Within vdW-DF-cx, Cl substituting for S (site 3 of 3) in Hf2S3Se [P3m1] (1 in 12) (remark: doubtful) is found to have a net spin moment of the cell of 0.368 μB and a largest spin moment on one atom of 0.073 μB.
A neutral Zn vacancy (next to 3 S and 1 Se) in Zn2SSe [R3m] (28-atom cell) was studied in DFT (PBEsol) (remark: doubtful), where its net spin moment of the cell equals 0.198 μB and its largest spin moment on one atom equals 0.027 μB.
A neutral vacant Sb site (VSb) in tetragonal double perovskite Sr2GaSbO6 (40-atom cell) was studied in DFT (PBEsol), where its net spin moment of the cell equals 5 μB and its largest spin moment on one atom equals 0.480 μB.
Within r2SCAN+rVV10, substitutional P on the S site (PS) (next to 3 Sn) in Sn2PtS4Se2 [P-3m1] (1 in 16) (remark: doubtful: the moment doesn't fit the electron count, so bands are partly filled on this k-mesh) is found to have a net spin moment of the cell of 0.556 μB and a largest spin moment on one atom of 0.065 μB.
Sb substituting for Te (site 6 of 6) in Mg3Cd5Se2Te6 [Cm] (1 in 18) was studied in DFT (PBE) (remark: doubtful), where its net spin moment of the cell equals 0.399 μB and its largest spin moment on one atom equals 0.071 μB.
Substitutional C on the N site (CN) (next to 4 In, 1 Sc and 1 Y) in ordered YSc0.5In0.5N2 [P4mm] (1 in 16) was studied in SCAN (remark: doubtful: the moment doesn't fit the electron count, so bands are partly filled on this k-mesh), where its net spin moment of the cell equals 0.556 μB and its largest spin moment on one atom equals 0.152 μB.
A neutral Al interstitial in Al4PN3 [P-43m] (32-atom cell) was studied in DFT (PBE) (remark: doubtful), where its net spin moment of the cell equals 0.161 μB and its largest spin moment on one atom equals 0.007 μB.
Within r2SCAN+rVV10, substitutional N on the O site (NO) (2-fold site) in BaSr2MgGe2O8 [P-3m1] (1 in 16) is found to have a net spin moment of the cell of 1 μB and a largest spin moment on one atom of 0.592 μB.
Substitutional N on the Se site (NSe) in ZrSnS3Se [P3m1] (1 in 4) was studied in DFT-LDA, where its net spin moment of the cell equals 0.979 μB and its largest spin moment on one atom equals 0.732 μB.
Substitutional P on the S site (PS) (next to 3 Hf) in ordered Hf0.5Zr0.5S2 [P-3m1] (under +1.5% of biaxial strain in the (0001) plane, 1 in 16) was studied in DFT (PBE) (remark: doubtful), where its net spin moment of the cell equals 0.307 μB and its largest spin moment on one atom equals 0.151 μB.
Within PBEsol+D3(BJ), Pb substituting for In in InGaAl2O6 [Cm] (1 in 4) is found to have a net spin moment of the cell of 0.924 μB and a largest spin moment on one atom of 0.236 μB.
Within DFT (PBEsol), a neutral vacant Zn site (VZn) (site 2 of 2) in ordered Mg0.2Zn0.8O [Imm2] (30-atom cell) (remark: doubtful: the moment doesn't fit the electron count, so bands are partly filled on this k-mesh) is found to have a net spin moment of the cell of 1.778 μB and a largest spin moment on one atom of 0.243 μB.
A neutral Ga-on-As antisite (GaAs) (site 2 of 4) in ordered Al0.5Ga0.5As [Cm] (32-atom cell) was studied in r2SCAN meta-GGA (remark: doubtful), where its net spin moment of the cell equals 0.145 μB and its largest spin moment on one atom equals 0.018 μB.
Within r2SCAN meta-GGA, a neutral In vacancy in wolframite InTaO4 [P2/c] (24-atom cell) is found to have a net spin moment of the cell of 3 μB and a largest spin moment on one atom of 0.643 μB.
Within DFT-LDA, substitutional Sb on the Sn site (SbSn) (site 3 of 3) in Ti2Sn3S5Se5 [P3m1] (11.1% Sb) (remark: doubtful) is found to have a net spin moment of the cell of 0.000 μB and a largest spin moment on one atom of 0.000 μB.
A neutral Sb vacancy in In3PAsSb [P3m1] (24-atom cell) was studied in PBE+D3(BJ) (remark: doubtful), where its net spin moment of the cell equals 0.330 μB and its largest spin moment on one atom equals 0.075 μB.
Substitutional Si on the P site (SiP) (next to 4 Al) in ordered In0.25Ga0.25Al0.5P [P3m1] (25% Si) was studied in HSE06 hybrid DFT (remark: doubtful), where its net spin moment of the cell equals 0.000 μB and its largest spin moment on one atom equals 0.000 μB.
Substitutional N on the O site (NO) (6-fold site) in tetragonal strontium nickel tungstate (1 in 18) was studied in DFT (PBEsol) (remark: doubtful), where its net spin moment of the cell equals 5 μB and its largest spin moment on one atom equals 1.424 μB.
Within DFT (PBE), a neutral vacant Zn site (VZn) (site 5 of 5) in MgZn5O6 [Cm] (36-atom cell) (remark: doubtful: the moment doesn't fit the electron count, so bands are partly filled on this k-mesh) is found to have a net spin moment of the cell of 1.853 μB and a largest spin moment on one atom of 0.225 μB.
The neutral W self-interstitial (W_{i}) in ordered W0.5Mo0.5Se2 [P-3m1] (36-atom cell) was studied in DFT-LDA (remark: doubtful), where its net spin moment of the cell equals 0.000 μB.
A neutral Se vacancy (6-fold site) in rhombohedral Sb2Se3 [R-3m] (35-atom cell) was studied in PBE+D3(BJ) (remark: doubtful), where its net spin moment of the cell equals 0.219 μB and its largest spin moment on one atom equals 0.007 μB.
A neutral vacant Al site (VAl) (next to 4 As) in ordered AlP0.25As0.75 [Pmm2] (under -2.4% of biaxial strain in the (001) plane, 32-atom cell) was studied in DFT-LDA (remark: doubtful), where its net spin moment of the cell equals 0.000 μB and its largest spin moment on one atom equals 0.000 μB.
Within DFT (PBE), substitutional Bi on the Sn site (BiSn) in ordered Sn0.2Si0.8C [P3m1] (1 in 4) is found to have a net spin moment of the cell of 0.937 μB and a largest spin moment on one atom of 0.151 μB.
A neutral Li-on-Nb antisite (LiNb) in Li2NbBiO6 [R3] (40-atom cell) was studied in vdW-DF, where its net spin moment of the cell equals 4 μB and its largest spin moment on one atom equals 0.689 μB.
A neutral vacant Ba site (VBa) (10-fold site) in Ba3TiO5 [I4/mcm] (36-atom cell) was studied in LDA+U, where its net spin moment of the cell equals 2 μB and its largest spin moment on one atom equals 0.430 μB.
N substituting for O (site 1 of 2) in NaLiNb2O6 [R3] (1 in 24) was studied in DFT (PBEsol), where its net spin moment of the cell equals 1 μB and its largest spin moment on one atom equals 0.557 μB.
Within r2SCAN meta-GGA, substitutional Te on the Br site (TeBr) in Li3Cl2Br [C2/m] (1 in 5) is found to have a net spin moment of the cell of 0.999 μB and a largest spin moment on one atom of 0.430 μB.
Within SCAN, As substituting for Si (site 1 of 3) in Sn4GeSi3 [Pmm2] (16.7% As) (remark: doubtful) is found to have a net spin moment of the cell of 0.492 μB and a largest spin moment on one atom of 0.065 μB.
Substitutional Ge on the B site (GeB) in CdB2ZrO6 [R-3] (1 in 8) was studied in DFT (PBE), where its net spin moment of the cell equals 1 μB and its largest spin moment on one atom equals 0.323 μB.
Substitutional Zn on the Ga site (ZnGa) (6-fold site) in GaAlO3 [Cm] (1 in 6) was studied in r2SCAN meta-GGA, where its net spin moment of the cell equals 1 μB and its largest spin moment on one atom equals 0.139 μB.
Substitutional Ba on the Rb site (BaRb) (next to 4 As, 4 Ca, 4 Rb and 2 Sb) in ordered RbCaAs0.5Sb0.5 [P4mm] (under +1.5% of biaxial strain in the (001) plane, 1 in 8) was studied in DFT (PBEsol) (remark: doubtful), where its net spin moment of the cell equals 0.460 μB and its largest spin moment on one atom equals 0.037 μB.
Within DFT (PBE), a neutral Na-on-Nb antisite (NaNb) in ordered NaTa0.5Nb0.5O3 [R-3] (40-atom cell) is found to have a net spin moment of the cell of 4 μB and a largest spin moment on one atom of 0.361 μB.